Simulation summary

According to DFT-LDA, a single layer of NbOI2-type NbOCl2 (ε_biaxial = -2%, optimised from a polar initial guess) (remark: not checked against measurements; it has no polar well) has a M–O chain-axis lattice parameter of 3.745 Å, a lattice constant along the halogen-bridged axis of 6.459 Å, a vertical distance between the topmost and bottommost atoms of 3.87 Å, a dimerization of the metal atoms, long minus short metal–metal separation across the halogen bridges of 0.711 Å, a 2D stress along the metal–O chain axis (sign convention: tension > 0) of -3.82 N/m and a 2-dimensional stress along the halogen-bridged axis, positive when tensile of -1.35 N/m.